Simulation summary

| Formula | Space group | Theory | Result |
|---|---|---|---|
| MoAs2 | C2/m | r²SCAN | imaginary dielectric function ε$_{2}$ (interband only) at 0.5 eV 35; imaginary dielectric function ε$_{2}$ (interband only) at 0.75 eV 25; imaginary dielectric function ε$_{2}$ (interband only) at 1 eV 19; imaginary dielectric function ε$_{2}$ (interband only) at 1.25 eV 12; imaginary dielectric function ε$_{2}$ (interband only) at 1.5 eV 15; imaginary dielectric function ε$_{2}$ (interband only) at 2 eV 16 |
| trigonal Bi$_{2}$Sn$_{2}$Po$_{5}$ | P$\bar{3}$m1 | r2SCAN+rVV10 | imaginary dielectric function ε$_{2}$ (interband only) at 3 eV 7.1; imaginary dielectric function ε$_{2}$ (interband only) at 5 eV 1.5 |
| Ag2SbCl8 | C2/m | r2SCAN+rVV10 | imaginary dielectric function ε$_{2}$ (interband only) at 0.5 eV 0.03; imaginary dielectric function ε$_{2}$ (interband only) at 0.75 eV 4.5; imaginary dielectric function ε$_{2}$ (interband only) at 1 eV 9.7; imaginary dielectric function ε$_{2}$ (interband only) at 1.25 eV 4.1; imaginary dielectric function ε$_{2}$ (interband only) at 1.5 eV 1.6; imaginary dielectric function ε$_{2}$ (interband only) at 2 eV 1.8 |
| trigonal AlMn$_{2}$O$_{6}$ | P$\bar{3}$1m | r2SCAN+U | imaginary dielectric function ε$_{2}$ (interband only) at 0.5 eV 7.3; imaginary dielectric function ε$_{2}$ (interband only) at 0.75 eV 9.8; imaginary dielectric function ε$_{2}$ (interband only) at 1 eV 4.4; imaginary dielectric function ε$_{2}$ (interband only) at 1.25 eV 5.5; imaginary dielectric function ε$_{2}$ (interband only) at 1.5 eV 2.4; imaginary dielectric function ε$_{2}$ (interband only) at 2 eV 1.0 |
| Sc4PdCuGa2 | R-3m | r²SCAN | imaginary dielectric function ε$_{2}$ (interband only) at 0.5 eV 71; imaginary dielectric function ε$_{2}$ (interband only) at 0.75 eV 23; imaginary dielectric function ε$_{2}$ (interband only) at 1 eV 12; imaginary dielectric function ε$_{2}$ (interband only) at 1.25 eV 12; imaginary dielectric function ε$_{2}$ (interband only) at 1.5 eV 13; imaginary dielectric function ε$_{2}$ (interband only) at 2 eV 13 |
| BaPd4F12 | Im-3m | r²SCAN | imaginary dielectric function ε$_{2}$ (interband only) at 0.5 eV 6.2; imaginary dielectric function ε$_{2}$ (interband only) at 0.75 eV 8.2; imaginary dielectric function ε$_{2}$ (interband only) at 1 eV 7.5; imaginary dielectric function ε$_{2}$ (interband only) at 1.25 eV 5.4; imaginary dielectric function ε$_{2}$ (interband only) at 1.5 eV 5.2; imaginary dielectric function ε$_{2}$ (interband only) at 2 eV 7.3 |
| rhombohedral Y$_{8}$As$_{3}$TeSe$_{4}$ | R$\bar{3}$m | r2SCAN+rVV10 | imaginary dielectric function ε$_{2}$ (interband only) at 0.5 eV 30; imaginary dielectric function ε$_{2}$ (interband only) at 0.75 eV 22; imaginary dielectric function ε$_{2}$ (interband only) at 1 eV 8.9; imaginary dielectric function ε$_{2}$ (interband only) at 1.25 eV 4.0; imaginary dielectric function ε$_{2}$ (interband only) at 1.5 eV 2.6; imaginary dielectric function ε$_{2}$ (interband only) at 2 eV 1.6 |
| RhGe | P21/c | r²SCAN | imaginary dielectric function ε$_{2}$ (interband only) at 3 eV 16; imaginary dielectric function ε$_{2}$ (interband only) at 5 eV 12 |
| orthorhombic Ga$_{4}$NiYb | Cmcm | r²SCAN | imaginary dielectric function ε$_{2}$ (interband only) at 0.5 eV 85; imaginary dielectric function ε$_{2}$ (interband only) at 0.75 eV 74; imaginary dielectric function ε$_{2}$ (interband only) at 1 eV 52; imaginary dielectric function ε$_{2}$ (interband only) at 1.25 eV 40; imaginary dielectric function ε$_{2}$ (interband only) at 1.5 eV 36; imaginary dielectric function ε$_{2}$ (interband only) at 2 eV 26 |
| orthorhombic AuGe$_{2}$SiP$_{4}$ | Fmm2 | r²SCAN | imaginary dielectric function ε$_{2}$ (interband only) at 3 eV 15; imaginary dielectric function ε$_{2}$ (interband only) at 5 eV 11 |
| orthorhombic AlU | Pmma | r²SCAN | imaginary dielectric function ε$_{2}$ (interband only) at 0.5 eV 122; imaginary dielectric function ε$_{2}$ (interband only) at 0.75 eV 74; imaginary dielectric function ε$_{2}$ (interband only) at 1 eV 64; imaginary dielectric function ε$_{2}$ (interband only) at 1.25 eV 50; imaginary dielectric function ε$_{2}$ (interband only) at 1.5 eV 43; imaginary dielectric function ε$_{2}$ (interband only) at 2 eV 39 |
| tetragonal CoV$_{7}$ | I4/mmm | r²SCAN | imaginary dielectric function ε$_{2}$ (interband only) at 3 eV 22; imaginary dielectric function ε$_{2}$ (interband only) at 5 eV 9.4 |
| Cu7Ag3 | P4/mmm | r²SCAN | imaginary dielectric function ε$_{2}$ (interband only) at 3 eV 4.9; imaginary dielectric function ε$_{2}$ (interband only) at 5 eV 5.0 |
| tetragonal ZnPd$_{3}$Y$_{2}$Si$_{4}$ | P$\bar{4}$m2 | r²SCAN | imaginary dielectric function ε$_{2}$ (interband only) at 0.5 eV 58; imaginary dielectric function ε$_{2}$ (interband only) at 0.75 eV 31; imaginary dielectric function ε$_{2}$ (interband only) at 1 eV 21; imaginary dielectric function ε$_{2}$ (interband only) at 1.25 eV 17; imaginary dielectric function ε$_{2}$ (interband only) at 1.5 eV 14; imaginary dielectric function ε$_{2}$ (interband only) at 2 eV 12 |
| orthorhombic AlMn$_{2}$ | Cmcm | r²SCAN | imaginary dielectric function ε$_{2}$ (interband only) at 0.5 eV 36; imaginary dielectric function ε$_{2}$ (interband only) at 0.75 eV 30; imaginary dielectric function ε$_{2}$ (interband only) at 1 eV 32; imaginary dielectric function ε$_{2}$ (interband only) at 1.25 eV 23; imaginary dielectric function ε$_{2}$ (interband only) at 1.5 eV 20; imaginary dielectric function ε$_{2}$ (interband only) at 2 eV 19 |
| orthorhombic GaInAgZr | Pmmm | r²SCAN | imaginary dielectric function ε$_{2}$ (interband only) at 3 eV 14; imaginary dielectric function ε$_{2}$ (interband only) at 5 eV 10 |